Relaxed structures from a DFT study of Re on Si's site at the perfect 60° dislocation in Si (Fd-3m)

They can include metastable forms and reference structures, such as a clean host or a free molecule. Learned potentials proposed many of the starting structures, and made any amorphous part.

The defect in the dipole's cell (ReSi575, charge +1), relaxed in r2SCAN:
576
Lattice="18.2425 -18.9558 -1.0481 21.6862 18.9558 0.6063 0 0 15.3992" pbc="T T T"
Si 26.238 0.557 -0.174
Si 17.626 -2.763 -0.059
Si 23.997 -0.273 -0.09
Si 19.808 -16.195 -0.001
Si 15.442 -15.431 0.047
Si 22.097 -15.396 0.016
Si 15.471 -3.608 0.003
Si 22.158 -3.493 -0.021
Si 24.386 -2.651 0.012
Si 15.62 -13.077 0.117
Si 22.268 -13.026 0.066
Si 24.544 -12.261 0.112
Si 17.831 -12.242 0.076
Si 17.893 -9.877 0.098
Si 24.595 -9.864 0.111
Si 20.108 -9.063 0.078
Si 13.475 -6.873 0.135
Si 20.071 -6.689 0.051
Si 26.847 -6.632 0.133
Si 15.623 -5.97 0.08
Si 22.291 -5.877 0.055
Si 29.11 -3.287 0.14
Si 11.301 -3.175 0.137
Si 13.483 -9.207 0.16
Si 26.85 -9.062 0.175
Si 29.097 -5.745 0.198
Si 11.273 -9.986 0.318
Si 10.896 -0.927 0.329
Si 31.526 -2.627 0.368
Si 9.129 -6.142 0.469
Si 38.788 -0.42 0.505
Si 32.078 -0.289 0.479
Si 34.405 0.413 0.535
Si 6.915 -6.79 0.59
Si 9.147 -3.857 0.585
Si 4.996 -2.745 0.747
Si 34.895 2.746 0.699
Si 30.269 3.487 0.745
Re 28.096 2.192 0.762
Si 32.885 6.633 0.848
Si 5.436 -0.408 0.962
Si 7.711 0.314 1.035
Si 1.139 0.415 0.964
Si 30.66 5.842 0.951
Si 8.398 2.625 1.132
Si 28.599 9.859 1.115
Si 10.842 3.296 1.345
Si 10.841 5.75 1.301
Si 26.46 6.771 1.313
Si 13.088 9.066 1.322
Si 26.407 9.101 1.284
Si 24.309 13.064 1.335
Si 17.679 5.915 1.443
Si 24.288 5.954 1.415
Si 13.095 6.639 1.368
Si 19.891 6.712 1.439
Si 19.838 9.076 1.403
Si 15.345 9.865 1.38
Si 22.05 9.879 1.373
Si 22.1 12.24 1.391
Si 15.393 12.26 1.377
Si 17.667 13.023 1.413
Si 24.464 15.418 1.411
Si 15.63 2.728 1.504
Si 17.843 3.549 1.527
Si 17.834 15.392 1.459
Si 20.119 16.19 1.47
Si 22.289 2.762 1.583
Si 24.431 3.607 1.582
Si 13.978 -0.457 1.677
Si 20.552 -0.4 1.736
Si 16.119 0.39 1.671
Si 22.735 0.428 1.77
Si 16.496 -16.231 1.948
Si 18.738 -15.393 1.931
Si 18.763 -3.556 1.881
Si 14.375 -2.811 1.921
Si 20.954 -2.746 1.878
Si 27.257 -0.187 1.921
Si 18.921 -13.031 1.99
Si 14.557 -12.254 2.043
Si 21.163 -12.226 1.99
Si 21.224 -9.853 2.003
Si 16.788 -9.091 2.024
Si 23.465 -9.057 2.024
Si 16.738 -6.738 2.003
Si 23.44 -6.667 1.992
Si 18.926 -5.918 1.964
Si 25.681 -5.841 2.038
Si 12.362 -3.917 2.038
Si 25.587 -3.437 1.967
Si 27.851 -2.543 2.017
Si 14.601 -9.921 2.078
Si 27.975 -9.913 2.117
Si 30.233 -6.611 2.145
Si 12.424 -6.203 2.11
Si 10.212 -9.2 2.276
Si 10.221 -6.894 2.348
Si 32.524 -5.879 2.251
Si 32.651 -3.492 2.288
Si 34.993 -2.759 2.346
Si 29.235 0.975 2.294
Si 35.483 -0.425 2.426
Si 37.756 0.384 2.44
Si 5.868 -5.964 2.535
Si 8.129 -2.948 2.542
Si 5.943 -3.637 2.641
Si 31.477 0.708 2.553
Si 31.634 3.029 2.64
Si 33.873 3.647 2.608
Si 34.034 5.958 2.742
Si 10.848 -0.899 2.775
Si 2.187 -0.393 2.889
Si 4.476 0.41 2.929
Si 27.666 3.423 2.934
Si 29.676 6.748 2.903
Si 8.569 -0.666 2.956
Si 4.948 2.749 2.988
Si 29.68 9.064 2.997
Si 7.296 3.472 3.058
Si 27.566 5.814 3.142
Si 7.418 5.864 3.093
Si 9.708 6.606 3.202
Si 11.965 9.909 3.229
Si 25.317 9.92 3.196
Si 25.351 12.251 3.244
Si 12.151 2.627 3.326
Si 14.286 5.88 3.314
Si 23.185 6.739 3.334
Si 16.483 9.074 3.315
Si 23.136 9.092 3.295
Si 18.722 9.862 3.328
Si 18.776 12.231 3.336
Si 21.016 13.031 3.326
Si 14.4 3.497 3.393
Si 21.002 5.925 3.377
Si 16.521 6.693 3.354
Si 21.194 15.393 3.384
Si 23.437 16.223 3.361
Si 12.691 0.307 3.505
Si 18.984 2.752 3.487
Si 25.534 2.77 3.499
Si 21.163 3.566 3.484
Si 17.227 -0.418 3.637
Si 19.395 0.407 3.637
Si 23.851 -0.412 3.739
Si 19.809 -16.192 3.845
Si 15.489 -3.599 3.848
Si 22.106 -3.558 3.825
Si 11.222 -3.004 3.846
Si 17.639 -2.761 3.797
Si 25.994 0.449 3.775
Si 15.424 -15.427 3.868
Si 22.094 -15.389 3.862
Si 15.612 -13.075 3.95
Si 22.266 -13.021 3.914
Si 17.826 -12.251 3.921
Si 17.88 -9.889 3.943
Si 20.094 -9.083 3.924
Si 20.046 -6.718 3.895
Si 15.639 -5.955 3.933
Si 22.261 -5.923 3.903
Si 24.32 -2.744 3.859
Si 24.542 -12.257 3.957
Si 24.594 -9.862 3.958
Si 13.532 -9.186 4.037
Si 26.852 -9.064 4.021
Si 13.508 -6.875 4.038
Si 26.85 -6.635 3.983
Si 29.104 -5.749 4.044
Si 29.108 -3.291 4.004
Si 11.324 -9.915 4.175
Si 31.549 -2.662 4.22
Si 9.134 -6.111 4.298
Si 6.923 -6.781 4.42
Si 9.138 -3.81 4.402
Si 32.27 -0.38 4.395
Si 38.797 -0.426 4.358
Si 34.524 0.393 4.392
Si 34.868 2.747 4.507
Si 5.02 -2.743 4.612
Si 30.733 3.773 4.702
Si 32.988 6.734 4.706
Si 1.126 0.421 4.806
Si 30.77 6.068 4.817
Si 5.533 -0.417 4.853
Si 28.597 9.86 4.941
Si 7.878 0.295 4.972
Si 8.431 2.632 4.994
Si 26.453 6.758 5.025
Si 28.628 2.911 5.099
Si 26.408 9.091 5.067
Si 10.861 3.303 5.206
Si 10.848 5.754 5.156
Si 24.293 5.936 5.247
Si 13.101 6.639 5.22
Si 13.091 9.065 5.174
Si 15.348 9.861 5.234
Si 22.047 9.885 5.226
Si 22.1 12.246 5.244
Si 15.398 12.254 5.232
Si 24.311 13.068 5.189
Si 17.671 5.913 5.297
Si 19.883 6.714 5.296
Si 19.836 9.079 5.256
Si 17.671 13.018 5.265
Si 17.842 15.384 5.313
Si 24.477 15.423 5.272
Si 20.122 16.187 5.319
Si 15.609 2.729 5.357
Si 22.283 2.748 5.417
Si 17.822 3.545 5.389
Si 24.427 3.587 5.383
Si 13.846 -0.498 5.5
Si 16.014 0.381 5.506
Si 20.525 -0.414 5.588
Si 22.681 0.407 5.603
Si 18.759 -3.569 5.738
Si 20.943 -2.76 5.73
Si 27.216 -0.346 5.714
Si 16.485 -16.226 5.783
Si 18.732 -15.399 5.776
Si 18.914 -13.038 5.839
Si 21.156 -12.238 5.841
Si 23.414 -6.704 5.842
Si 18.928 -5.928 5.817
Si 12.292 -3.736 5.803
Si 25.538 -3.514 5.814
Si 14.38 -2.807 5.76
Si 14.581 -12.274 5.901
Si 14.622 -9.948 5.939
Si 21.211 -9.869 5.853
Si 16.795 -9.094 5.876
Si 23.451 -9.083 5.875
Si 16.743 -6.739 5.856
Si 12.386 -6.061 5.926
Si 25.65 -5.893 5.887
Si 27.787 -2.65 5.878
Si 27.975 -9.911 5.967
Si 30.236 -6.612 5.996
Si 10.234 -9.147 6.122
Si 32.53 -5.884 6.108
Si 10.22 -6.845 6.19
Si 32.662 -3.5 6.152
Si 35.006 -2.762 6.2
Si 35.536 -0.434 6.306
Si 37.79 0.383 6.308
Si 31.376 0.644 6.268
Si 29.086 0.88 6.326
Si 5.888 -5.964 6.381
Si 8.195 -2.95 6.41
Si 5.99 -3.631 6.499
Si 33.975 3.627 6.49
Si 31.786 2.942 6.563
Si 34.059 5.951 6.6
Si 2.16 -0.388 6.725
Si 4.432 0.421 6.741
Si 4.941 2.754 6.831
Si 29.696 6.845 6.769
Si 29.694 9.144 6.846
Si 8.773 -0.722 6.91
Si 7.292 3.486 6.899
Si 27.556 3.856 6.941
Si 7.414 5.874 6.939
Si 27.496 6.143 6.988
Si 25.335 9.893 7.021
Si 9.706 6.611 7.051
Si 23.145 9.088 7.14
Si 11.965 9.909 7.079
Si 25.37 12.235 7.08
Si 12.159 2.6 7.191
Si 14.287 5.873 7.17
Si 21.014 5.92 7.222
Si 16.522 6.689 7.211
Si 23.199 6.735 7.17
Si 16.484 9.07 7.169
Si 18.722 9.861 7.183
Si 18.774 12.229 7.191
Si 21.013 13.031 7.18
Si 21.186 15.392 7.238
Si 23.422 16.228 7.206
Si 18.991 2.752 7.336
Si 25.549 2.789 7.293
Si 14.404 3.489 7.257
Si 21.174 3.56 7.327
Si 12.764 0.287 7.432
Si 17.21 -0.414 7.462
Si 19.382 0.403 7.48
Si 25.951 0.439 7.535
Si 17.628 -2.756 7.644
Si 23.814 -0.404 7.553
Si 19.801 -16.196 7.701
Si 15.469 -15.431 7.738
Si 22.091 -15.398 7.717
Si 15.478 -3.592 7.704
Si 22.105 -3.559 7.677
Si 24.314 -2.739 7.704
Si 15.625 -13.08 7.815
Si 22.263 -13.03 7.767
Si 24.54 -12.267 7.812
Si 17.832 -12.249 7.775
Si 17.884 -9.888 7.797
Si 24.589 -9.872 7.811
Si 20.096 -9.084 7.778
Si 13.5 -6.828 7.834
Si 20.047 -6.72 7.75
Si 26.844 -6.647 7.833
Si 15.642 -5.945 7.779
Si 22.259 -5.924 7.754
Si 11.305 -3.17 7.836
Si 13.538 -9.146 7.858
Si 26.848 -9.072 7.874
Si 29.1 -5.762 7.897
Si 29.1 -3.312 7.851
Si 11.339 -9.877 8.019
Si 10.898 -0.922 8.028
Si 31.542 -2.638 8.06
Si 9.133 -6.136 8.165
Si 38.807 -0.423 8.238
Si 32.222 -0.327 8.188
Si 34.5 0.395 8.228
Si 6.917 -6.778 8.284
Si 9.151 -3.852 8.281
Si 4.998 -2.748 8.443
Si 34.939 2.732 8.384
Si 30.802 3.853 8.516
Si 33.021 6.775 8.548
Si 5.432 -0.409 8.661
Si 7.708 0.312 8.732
Si 1.149 0.413 8.682
Si 30.807 6.135 8.654
Si 29.053 0.913 8.801
Si 8.395 2.624 8.832
Si 28.639 3.166 8.83
Si 28.598 9.874 8.807
Si 26.426 6.847 8.949
Si 10.841 3.295 9.047
Si 10.84 5.749 9.002
Si 13.089 9.061 9.023
Si 26.393 9.156 8.954
Si 24.313 13.06 9.023
Si 17.687 5.917 9.15
Si 24.297 5.941 9.095
Si 13.095 6.636 9.069
Si 19.901 6.713 9.145
Si 19.845 9.077 9.106
Si 15.348 9.858 9.086
Si 22.057 9.879 9.075
Si 22.103 12.24 9.093
Si 15.399 12.25 9.089
Si 17.671 13.019 9.121
Si 24.465 15.415 9.105
Si 15.643 2.734 9.22
Si 24.459 3.589 9.213
Si 17.841 15.387 9.176
Si 20.125 16.19 9.179
Si 22.311 2.755 9.266
Si 17.86 3.554 9.252
Si 13.985 -0.446 9.386
Si 20.536 -0.407 9.445
Si 16.128 0.397 9.386
Si 27.199 -0.289 9.45
Si 22.707 0.412 9.462
Si 18.731 -15.398 9.638
Si 18.76 -3.561 9.585
Si 14.384 -2.797 9.626
Si 20.945 -2.754 9.581
Si 16.488 -16.235 9.66
Si 18.913 -13.037 9.696
Si 14.569 -12.258 9.748
Si 21.155 -12.235 9.693
Si 21.213 -9.866 9.705
Si 16.793 -9.093 9.727
Si 23.453 -9.075 9.726
Si 16.739 -6.738 9.706
Si 23.421 -6.694 9.692
Si 18.924 -5.923 9.667
Si 25.657 -5.877 9.733
Si 12.37 -3.898 9.742
Si 25.55 -3.491 9.657
Si 27.794 -2.605 9.707
Si 14.61 -9.921 9.781
Si 27.972 -9.917 9.819
Si 30.233 -6.625 9.844
Si 12.442 -6.18 9.812
Si 10.242 -9.151 9.981
Si 32.52 -5.879 9.955
Si 32.639 -3.491 9.995
Si 31.143 0.715 9.986
Si 10.236 -6.854 10.052
Si 34.982 -2.757 10.051
Si 5.873 -5.961 10.236
Si 8.132 -2.947 10.241
Si 35.462 -0.421 10.169
Si 37.741 0.383 10.166
Si 5.946 -3.635 10.341
Si 33.963 3.619 10.322
Si 31.766 2.945 10.381
Si 34.051 5.949 10.446
Si 10.849 -0.89 10.474
Si 2.192 -0.399 10.604
Si 4.478 0.406 10.635
Si 29.725 6.846 10.627
Si 8.57 -0.664 10.654
Si 4.942 2.746 10.69
Si 29.703 9.144 10.704
Si 7.292 3.469 10.759
Si 27.621 3.821 10.783
Si 7.414 5.861 10.794
Si 27.539 6.119 10.847
Si 9.705 6.604 10.903
Si 11.964 9.901 10.928
Si 25.317 9.941 10.891
Si 25.351 12.265 10.941
Si 12.152 2.631 11.029
Si 14.289 5.882 11.016
Si 23.214 6.727 11.032
Si 16.487 9.073 11.02
Si 23.148 9.084 10.995
Si 18.726 9.861 11.031
Si 18.78 12.23 11.042
Si 21.021 13.031 11.03
Si 25.6 2.807 11.136
Si 14.402 3.499 11.098
Si 21.028 5.922 11.078
Si 16.526 6.693 11.059
Si 21.197 15.392 11.092
Si 23.442 16.216 11.064
Si 12.691 0.312 11.208
Si 19.05 2.761 11.205
Si 21.253 3.57 11.207
Si 17.252 -0.407 11.354
Si 23.928 -0.374 11.398
Si 19.427 0.413 11.361
Si 26.091 0.486 11.365
Si 22.122 -3.541 11.526
Si 17.649 -2.753 11.503
Si 19.804 -16.195 11.553
Si 15.422 -15.436 11.592
Si 22.09 -15.391 11.566
Si 22.263 -13.024 11.616
Si 17.82 -12.252 11.628
Si 17.88 -9.889 11.649
Si 20.095 -9.079 11.629
Si 20.052 -6.711 11.598
Si 15.648 -5.946 11.637
Si 22.267 -5.91 11.603
Si 15.498 -3.59 11.552
Si 11.225 -2.992 11.55
Si 24.339 -2.722 11.553
Si 15.605 -13.081 11.663
Si 24.538 -12.26 11.659
Si 24.59 -9.866 11.66
Si 13.547 -9.174 11.738
Si 26.846 -9.068 11.723
Si 13.518 -6.864 11.74
Si 26.841 -6.642 11.681
Si 29.094 -5.767 11.736
Si 29.092 -3.325 11.679
Si 11.341 -9.895 11.875
Si 31.494 -2.634 11.895
Si 9.144 -6.093 12.006
Si 31.96 -0.283 11.977
Si 6.931 -6.757 12.131
Si 9.142 -3.796 12.108
Si 38.781 -0.423 12.078
Si 34.327 0.412 12.052
Si 34.87 2.732 12.248
Si 5.023 -2.746 12.314
Si 30.856 3.807 12.372
Si 33.014 6.756 12.405
Si 1.118 0.418 12.518
Si 30.801 6.096 12.518
Si 5.54 -0.42 12.555
Si 28.707 3.086 12.647
Si 7.882 0.294 12.673
Si 8.43 2.632 12.693
Si 28.613 9.891 12.66
Si 26.444 6.878 12.775
Si 26.403 9.183 12.795
Si 10.857 3.304 12.905
Si 10.846 5.755 12.856
Si 13.099 6.641 12.92
Si 13.09 9.066 12.875
Si 15.346 9.865 12.935
Si 22.055 9.88 12.925
Si 22.105 12.241 12.945
Si 15.394 12.259 12.935
Si 24.317 13.059 12.898
Si 17.681 5.912 12.996
Si 24.332 5.946 12.957
Si 19.896 6.709 12.994
Si 19.842 9.075 12.957
Si 17.668 13.022 12.967
Si 17.832 15.389 13.018
Si 24.482 15.416 12.976
Si 20.115 16.188 13.023
Si 15.622 2.731 13.055
Si 17.843 3.544 13.084
Si 24.654 3.605 13.142
Si 13.849 -0.495 13.201
Si 16.018 0.383 13.209
Si 22.448 2.786 13.154
Si 20.623 -0.378 13.3
Si 27.285 -0.311 13.3
Si 22.816 0.442 13.322
Si 18.782 -3.55 13.441
Si 20.973 -2.732 13.433
Si 16.477 -16.229 13.501
Si 18.727 -15.399 13.485
Si 18.914 -13.037 13.543
Si 21.157 -12.233 13.543
Si 23.427 -6.683 13.542
Si 18.939 -5.913 13.52
Si 12.295 -3.733 13.505
Si 25.568 -3.472 13.512
Si 14.383 -2.804 13.461
Si 27.821 -2.619 13.548
Si 14.561 -12.281 13.61
Si 14.616 -9.955 13.646
Si 21.217 -9.861 13.555
Si 16.792 -9.092 13.581
Si 23.457 -9.069 13.577
Si 16.751 -6.734 13.559
Si 12.393 -6.058 13.629
Si 25.661 -5.863 13.587
Si 27.974 -9.907 13.668
Si 30.23 -6.605 13.694
Si 10.249 -9.137 13.824
Si 32.517 -5.861 13.8
Si 32.631 -3.466 13.833
Si 10.229 -6.837 13.897
Si 34.975 -2.749 13.893
Si 35.402 -0.405 13.972
Si 37.709 0.39 13.996
Si 31.173 0.704 13.969
Si 28.894 1.181 14.022
Si 5.888 -5.961 14.093
Si 8.193 -2.948 14.116
Si 5.989 -3.63 14.206
Si 33.917 3.617 14.208
Si 31.718 2.941 14.317
Si 34.034 5.934 14.311
Si 2.168 -0.391 14.423
Si 4.437 0.42 14.44
Si 4.944 2.753 14.531
Si 29.74 6.861 14.49
Si 8.773 -0.723 14.613
Si 7.294 3.486 14.599
Si 27.848 3.981 14.584
Si 7.415 5.874 14.639
Si 29.718 9.156 14.557
Si 27.524 6.22 14.706
Si 9.706 6.613 14.751
Si 23.147 9.086 14.842
Si 11.963 9.914 14.779
Si 25.337 9.897 14.767
Si 25.371 12.238 14.804
Si 12.155 2.598 14.886
Si 14.399 3.488 14.947
Si 14.285 5.874 14.867
Si 21.022 5.919 14.924
Si 16.52 6.69 14.905
Si 23.21 6.732 14.875
Si 16.482 9.07 14.866
Si 18.72 9.86 14.878
Si 18.774 12.228 14.887
Si 21.013 13.028 14.876
Si 21.186 15.39 14.934
Si 23.424 16.224 14.906
Si 19.018 2.752 15.024
Si 21.213 3.559 15.016
Si 12.757 0.284 15.129
Si 17.227 -0.417 15.154
Si 19.409 0.404 15.169
Si 25.763 2.918 15.193
